First-principles data

r2SCAN meta-GGA predicts that an O atom (bonded to 1 In and 2 Ga; 3.00 Å from the defect) at interstitial H (charge -1; as H on metal; nearest metals In at 1.9 Å, In at 2.0 Å, Zn at 2.2 Å, Ga at 3.2 Å and Zn at 3.3 Å) in amorphous InGaZnO4 of low density (5.53 g/cm³) (remark: such values missed their lab check; a learned potential made the glass; usually not the lowest form at this charge; the sign means little, as η is near 1) has a NQCC C_Q for ¹⁷O of 4.72 MHz and an electric field gradient asymmetry parameter of 0.98. RPBE//rev-vdW-DF2 predicts that atomic H adsorbed on Al-terminated RuAl(100) precovered with 7.4 Al per nm² (slab cell with a surface area of 1.07 nm²) (remark: the same calculation in rev-vdW-DF2 missed its lab check on clean surfaces) has a ΔEf (vs. H2(g)) of 0.17 eV and a ΔΔE_ads vs. clean surface (positive = weaker binding) of 0.34 eV. rev-vdW-DF2 gives cyclo[C(CH2)CHCHCHCH]/δ-Ni2Si(100), Ni-terminated (axes b < a < c) (remark: this method missed its lab check on binding energies) a harmonic-oscillator adsorption free energy at 10 Pa, 200 °C of -1.38 eV, a harmonic-oscillator adsorption free energy at 10 Pa, 300 °C of -1.10 eV and a harmonic-oscillator adsorption free energy at 10 Pa, 400 °C of -0.82 eV. harmonic transition-state theory on r²SCAN+rVV10//rev-vdW-DF2 predicts that loss of one Cl atom from adsorbed MoO2Cl to the surface, forming MoO2* and Cl*, on Si-terminated Mo3Si(110) (remark: the same calculation in rev-vdW-DF2 missed its lab check on barriers) has a lg(k_fwd/s⁻¹) at 200 °C of 8.3, a lg(k_fwd/s⁻¹) at 300 °C of 9.1, a lg(k_fwd/s⁻¹) at 400 °C of 9.6 and a log10 of the reverse rate constant in s⁻¹ at 300 °C, per site at unit coverages of 9.1. ωB97X-D3(BJ) gives gaseous Mo(NtBu)2(OH) (name: bis(tert-butylimido)(hydroxo)molybdenum) a center-to-ligand Mo-N separation of 1.727 angstrom, a Mo–O distance of 1.918 angstrom, a θ_N-Mo-N of 113 degrees, a smallest N–Mo–O valence angle of 120 degrees and a largest N–Mo–O bond angle of 121 degrees. harmonic transition-state theory on rev-vdW-DF2 predicts that fluorine-assisted abstraction BH3* + F* → BH2* + HF* on Mo(110) precovered with 10.7 F per nm² (slab cell with a surface area of 1.12 nm²) (remark: this method missed its lab check on clean surfaces' barriers; the layer rearranges into a higher form than its reference, and a lower one may exist; the layer has a lower arrangement that the search missed) has a log10 of the forward rate constant in s⁻¹ at 200 °C, per site at unit coverages of -4.1, a log10 of the forward rate constant in s⁻¹ at 300 °C, per site at unit coverages of -1.1 and a log10 of the forward rate constant in s⁻¹ at 400 °C, per site at unit coverages of 1.1. transition-state theory on rev-vdW-DF2//r²SCAN+rVV10 gives the reaction O-H* + Hf(NMe2)4 → O-Hf(NMe2)3* + HNMe2 (Hf(NMe2)4 = tetrakis(dimethylamido)hafnium) at a full inhibitor layer of trimethoxy(propyl)silane (bound by Si(nPr)(OMe)3 + H* → SiC5H13O2* + CH4O; 2.8 per nm²) on amorphous SiO2 surface with an OH density of 4.1 nm⁻² (1.45 nm² slab cell, gas phase at 10 Pa) (remark: not checked against measurements; from a constrained structure, not a true saddle; one patch of a glass that a learned potential made; the slab has a lower form; with estimated vibrations) an activation energy for reaction out of the adsorbed state from the Arrhenius equation at 250 °C of 2.72 eV, a log10 k_fwd (k_fwd in s⁻¹, adsorbed reactant) at 250 °C of -16.3 and a log10 of the probability of reaction per gas-surface collision at 250 °C of -30.4. harmonic transition-state theory on rev-vdW-DF2 predicts that the reaction SiBr3CH3* → SiBr2CH3* + Br* on Si-terminated tetragonal WSi2(112) (remark: this method missed its lab check on barriers) has a lg(k_fwd/s⁻¹) at 200 °C of 7.7, a lg(k_fwd/s⁻¹) at 300 °C of 8.6, a lg(k_fwd/s⁻¹) at 400 °C of 9.2, a log10 of the reverse rate constant in s⁻¹ at 300 °C, per site at unit coverages of -4.9 and a log10 of the reaction probability per gas-surface collision at 300 °C of -4.2. rev-vdW-DF2 gives free-standing monolayer WS2 (2H) under 4% biaxial tension (remark: such values missed their lab check) an E_VBM − E_vac of -5.74 eV. r²SCAN ΔSCF on r²SCAN+rVV10 geometries predicts that a C atom (in C4H10Ga; bonded to 3 H and C; C-C 1.54 Å) of reacted GaEt3 (split into C4H10Ga (on Al and O) and C2H5 (on Al)) on bare α-Al2O3(0001) (coverage 0.73 per nm²) (remark: not checked against measurements; other products may be lower) has a C 1s chemical shift ΔEb against C with 3 H and one C as neighbours in triethylgallium vapour of -0.32 eV, an initial-state part of the C 1s shift (relative to C bonded to 3 H and C in gaseous GaEt3) of 0.62 eV and a final-state (screening) part of the C 1s shift (relative to C bonded to 3 H and C in gaseous GaEt3) of -0.94 eV. r²SCAN+rVV10 gives the reaction Hf-O + H2O → Hf-OH + H-O of one molecule with one Hf-O bond in amorphous HfSiO4 network (bond selected as typical, Hf–O distance 2.07 Å, first shell of 6 O for the attacked Hf and 3 Hf for the leaving O, Hf–O–Hf angles involving the bond 98°, 138°) (remark: this method missed its lab check on reaction energies; a learned potential made the glass; other bonds change too; the search is unsure in glasses with a metal; the attacked bond doesn't fully break) a reaction energy ΔE referenced to the isolated molecule and the bare glass, negative if favorable of -0.26 eV. HSE06 hybrid DFT predicts that interstitial H near the interface of amorphous HfO2 on amorphous In3GaZn2O8 (1.7 Å into the amorphous HfO2 from interface 1, bonded to 1 O at charge +1, bonded to 1 In + 1 Zn at charge -1) (remark: one site in one model; shallow levels aren't counted) has an equilibrium charge state over the entire bandgap of amorphous In3GaZn2O8 of 1 e. CCSD(T)//ωB97X-D3(BJ) gives the appearance of La⁺ from gas-phase LaCl under electron impact (co-products: Cl + 2 e⁻) (remark: not checked against measurements; a ground state's spin is unsure; an atom's spin-orbit lowering may be too small) a reaction threshold energy from thermochemistry at 0 K of 10.67 eV. r2SCAN meta-GGA predicts that gallium oxide (space group C2/m) (β-Ga2O3 structure, b < c < a, β = 104°, uniaxial strain perpendicular to (100), in-plane lattice parameters fixed) has a volume change at 1.2% tensile strain of 1.2 %, a volume change at 3% tensile strain of 3.0 %, a volume change at 6% tensile strain of 6.0 % and a volume change at 7.5% tensile strain of 7.5 %. PBE0-D3(BJ)//ωB97X-D3(BJ) predicts that gaseous Rh(EtCp)(C2H4)2 (name: (ethylcyclopentadienyl)bis(ethylene)rhodium) (remark: not checked against measurements) has a VIE of 7.12 eV and an adiabatic IE of 6.67 eV. HSE06-D3(BJ)//r²SCAN+rVV10 predicts that the reaction OH* + EtSH → SEt* + H2O (surface group's replacement) on hydroxylated m-HfO2(-111) (2.3 terminal OH nm⁻², 2.3 bridging OH nm⁻²) (in-plane supercell area 1.31 nm²) (remark: not checked against measurements; the barrier may be largely the molecule's release from another site) has an activation barrier from the adsorbed state of 0.37 eV, a transition-state energy relative to the separated reactants of -0.83 eV, a backward barrier from the adsorbed products of 0.32 eV and an effective energy barrier including the desorption step (largest climb from any state to any later state) of 1.05 eV. scalar-relativistic LDA gives a neutral Ge atom interacting with a neutral Hf atom in vacuum (ΔE = E_pair − ΣE_atom, lowest electronic state identified) (remark: not checked against measurements; lacks spin-orbit coupling, which matters here) a potential energy of interaction with the atoms 1 Å apart of 171.6 eV, a potential energy of interaction with the atoms 1.1 Å apart of 107.9 eV, a potential energy of interaction with the atoms 1.2 Å apart of 67.87 eV, a potential energy of interaction with the atoms 1.3 Å apart of 42.60 eV, a potential energy of interaction with the atoms 1.4 Å apart of 26.33 eV and a potential energy of interaction with the atoms 1.5 Å apart of 15.78 eV. rev-vdW-DF2 predicts that the reaction 1/2 [CoCl2]2(g) + 3/2 Si2H6(g) → CoSi2(s) + SiCl2(g) + 9/2 H2(g) (remark: this method missed its lab check, putting depositions too far uphill) has a ZPE-uncorrected reaction energy (electronic energies only) of -2.88 eV, a free energy of reaction, ΔGr, at 200 °C and a partial pressure of 1 bar for each gas of -4.69 eV, a free energy of reaction, ΔGr, at 300 °C and a partial pressure of 1 bar for each gas of -5.02 eV and a free energy of reaction, ΔGr, at 400 °C and a partial pressure of 1 bar for each gas of -5.36 eV. r²SCAN+rVV10 gives the etch step SF6(g) → F (on 1 Ti) + SF5 (on 1 O) (SF6 breaking its S-F bond) on bare anatase TiO2 (101) slab (1.16 nm² slab cell) (remark: not checked against measurements) a ΔE_ads before reaction (negative if bound) of -0.36 eV and a reaction energy relative to the separated reactants of -1.31 eV. HISS predicts that the Ta interstitial in diamond cubic silicon (total spin moment of 3 μB in the +2 charge state and 2 μB in the +1 charge state) (remark: the spin is unsure; such values missed their lab check) has an E(q = +2, Req of q = +1) − E(q = +2, Req of q = +2) of 0.09 eV, a Huang-Rhys parameter for charge state +2, from the relaxed geometry of charge state +1 of 3.1, an effective vibrational quantum ħΩ at charge +2 along the generalized coordinate Q between charge states +2 and +1 of 29 meV, an E(q = +1, Req of q = +2) − E(q = +1, Req of q = +1) of 0.09 eV, a Huang-Rhys parameter for charge state +1, from the relaxed geometry of charge state +2 of 2.9 and an effective vibrational quantum ħΩ at charge +1 along the generalized coordinate Q between charge states +2 and +1 of 30 meV. r²SCAN+rVV10 gives the reaction [C4H10O3Si]H* + Hf(NMe2)4 → [C4H10O3Si]Hf(NMe2)3* + HNMe2 (Hf(NMe2)4 = tetrakis(dimethylamido)hafnium) at a full inhibitor layer of butyltrihydroxysilane (bound by Si(nBu)(OH)3 + NH2* → SiC4H11O3* + NH3; 3.4 per nm²), less one molecule per cell, on amorphous Si3N4 surface with 4.3 NH2 nm⁻² and 4.3 NH nm⁻² (in-plane cell area 1.16 nm²) (remark: an unconfirmed saddle; one patch of a glass that a learned potential made; the reference layer relaxed to a lower form; the slab has a lower form) an atoms-in-molecules (AIM) charge of the reacting O atom at the transition state of -1.52 e, an atoms-in-molecules (AIM) charge of the reacting H atom at the transition state of 0.59 e, an atoms-in-molecules (AIM) charge of the reacting Hf atom at the transition state of 2.44 e and an atoms-in-molecules (AIM) charge of the reacting N atom at the transition state of -1.27 e. RPBE ΔSCF on r²SCAN+rVV10 geometries predicts that a Cl atom (bonded to Ta) of intact adsorbed TaCl5 on clean TiN(100) (adsorbed at an areal density of 0.86/nm²) (remark: its lab check passed, but had no case like this; a charge-transfer final state, so the main line may lie higher) has a binding energy of the Cl 2p3/2 photoemission line (zero at the Fermi level, calibrated using one measured line) of 197.98 eV. rev-vdW-DF2//r²SCAN+rVV10 gives the removal of one surface atom as AlCl(g) on Cl/Al(100) with 6.3 Cl atoms nm⁻² adsorbed on the originally clean surface (1.27 nm² slab cell) (remark: not checked against measurements; a rebuilt layer, which a real surface needn't reach; an upper bound) an E_removal (easiest site found, any ligands from the surface) of 1.98 eV. r²SCAN-D4/SMD//B3LYP-D4 with 12 explicit outer waters gives the aqueous half-reaction [Ru(NH3)(H2O)5]³⁺ + e⁻ ⇌ [Ru(NH3)(H2O)5]²⁺ (remark: the method's mean absolute error on like measurements is 0.30 V) a standard redox potential (vs. SHE) of -0.25 V.